When the S_O–Sc_Hf complex in m-hafnia (in its lowest form at each charge) is calculated with DD-r2SCAN (remark: not checked against measurements), the lowest eigenvalue of the elastic dipole tensor in charge state +3, with the Fermi level at the VBM (positive for lattice expansion) is 1.2 eV, the elastic dipole tensor, middle principal component, q = +3, E_F at VBM, positive if the defect expands the lattice is 7.8 eV and the most positive principal value of the elastic dipole tensor for charge state +3, Fermi level pinned at the VBM (positive for an expansive defect) is 20.0 eV.